Calculated properties

crystal  symmetry  theory  remark  Pugh's ratio B/G  longitudinal speed of sound [km/s]  transverse speed of sound [km/s]  mean sound velocity v_m [km/s]  Debye temperature (Θ_D) [K]  minimum phonon thermal conductivity [W/(m·K)]
Tb2Mg3Ni2  Cmmm  DFT-r2SCAN  metallic, and in good metals electrons carry most of the heat  2.24  3.95  2.09  2.33  250  0.59
Ba₂Sr₃Ca₄  C2/m  DFT-r2SCAN  metallic, and in good metals electrons carry most of the heat  2.36  2.83  1.47  1.65  131  0.23
ZrTiZnAl  P4mm  DFT-r2SCAN  metallic, and in good metals electrons carry most of the heat  1.90  5.80  3.23  3.59  414  1.0
Ru₅Pt₄  I4/mmm  DFT-r2SCAN  metallic, and in good metals electrons carry most of the heat  1.79  5.65  3.20  3.55  436  1.1
BaCa₅Ag₂  Immm  DFT-r2SCAN  metallic, and in good metals electrons carry most of the heat  2.86  3.18  1.55  1.74  155  0.31
In₂ThBr₆  C2/c  r²SCAN+rVV10  -  2.28  2.46  1.29  1.45  136  0.28
La₃Zn₂Sn₂  Immm  DFT-r2SCAN  metallic, and in good metals electrons carry most of the heat  1.67  4.01  2.31  2.57  250  0.51
NbNiP₈  P3̄1c  DFT-r2SCAN  metallic, and in good metals electrons carry most of the heat  1.28  7.70  4.76  5.25  629  1.6
MnFeGe  Pnma  DFT-r2SCAN  metallic, and in good metals electrons carry most of the heat  2.33  4.71  2.46  2.75  349  0.97
Zr₄Ir₂N  Fd3̄m  DFT-r2SCAN  metallic, and in good metals electrons carry most of the heat  2.46  5.34  2.74  3.07  354  0.91
C₂H₄O₂N₂  P2₁/c  r²SCAN+rVV10  -  1.87  4.86  2.72  3.02  440  1.4
Y₂Pt₆Sn  C2/m  DFT-r2SCAN  metallic, and in good metals electrons carry most of the heat  3.35  3.98  1.84  2.07  232  0.60
NbMn₂P₁₂  C2/c  DFT-r2SCAN  -  1.19  8.34  5.25  5.78  699  1.7
SrY2Pd3  P4/mmm  DFT-r2SCAN  metallic, and in good metals electrons carry most of the heat  2.52  3.87  1.97  2.21  232  0.54
Ca2Sc3Bi4  P21/c  r²SCAN+rVV10  metallic, and in good metals electrons carry most of the heat  1.74  3.70  2.11  2.35  232  0.48
MgNi₂Sn  P6₃/mmc  DFT-r2SCAN  metallic, and in good metals electrons carry most of the heat  2.01  5.30  2.90  3.23  392  1.0